Computed values

tantalum dihydride(111) slab in Fm$\bar{3}$m, No. 225, thickness t = 10.4 Å
functional: LDA
vacuum work function: 4.45 eV

VIr2Zn in P4/mmm
functional: HSEsol
density of electronic states g(E) within roughly 0.2 eV on either side of the Fermi level: 0.547 states/eV per atom
average Fermi velocity: 5.938 10⁵ m/s

Pt2B in Fddd, (010) surface, 10.7 Å film
functional: HSE06
calculated VBM–CBM gap: 0.00 eV

Pd$_{5}$Cu$_{4}$(101) slab in I4/mmm, No. 139, thickness t = 10.1 Å
functional: WC
vacuum work function: 4.82 eV